DFT results

[BLYP] TaAlO4 [P2/c]: ΔEf = -3.28 eV/atom
[r2SCAN+rVV10+SOC] Sn2Nb [I4/mmm]: ΔEf = -0.12 eV/atom
[DFT-HSE06] Nb3Mo2Ru [P4/mmm] (remark: doubtful: it includes the strain energy of another functional's geometry): ΔEf = -0.28 eV/atom
[DFT (LDA)] AuWSe4 [P2/m] (remark: doubtful: it includes the strain energy of another functional's geometry): ΔEf = -0.09 eV/atom
[DFT (LDA)] Y4Ga3Zn [Imm2] (remark: doubtful: it includes the strain energy of another functional's geometry): ΔEf = -0.31 eV/atom
[DFT-r2SCAN] WMo3S8 [P-6m2] (remark: doubtful: it includes the strain energy of another functional's geometry): ΔEf = -0.97 eV/atom
[PET-OMat-S (machine-learned potential)] Mg4SeTe3 [Pmn21]: ΔEf = -0.97 eV/atom
[rVV10] HfZrSe4 [C2/m]: ΔEf = -1.30 eV/atom
[DFT-r2SCAN] FeInLa2O6 [R-3] (remark: not the ground state): ΔEf = -2.74 eV/atom
[DFT-HSE06] SnWTa2Se8 [P3m1] (remark: doubtful: it includes the strain energy of another functional's geometry): ΔEf = -0.58 eV/atom
[DFT-HSE06] InAsO4 [I41/amd]: ΔEf = -1.44 eV/atom [experimental value: InAsO4 (phase not stated): formation enthalpy = -233.8 kcal/mol (298 K)]
[DFT-HSE06] ZnRh2Mo [I4/mmm] (remark: doubtful: it includes the strain energy of another functional's geometry): ΔEf = -0.31 eV/atom